Simulation summary

formula; space group; method; real dielectric function ε_1(633 nm); imaginary permittivity ε″ at 633 nm
La2ZnGa4Al3; P-4m2; r²SCAN; -2.6; 28
B₂Pt₅; C2/c; r²SCAN; -4.6; 19
Cu₂NbSi₄V; P4mm; r²SCAN; 17; 30
NZr₃; Cmme; r²SCAN; -3.7; 21
As₄BaRh₆; P6̄m2; r²SCAN; 6.8; 22
AuY₂Zn₃; Fmmm; r²SCAN; -8.4; 11
SrIr2Ga2B; P4/mmm; r²SCAN; 5.4; 17
YRhAl11; C2/m; r²SCAN; -21; 29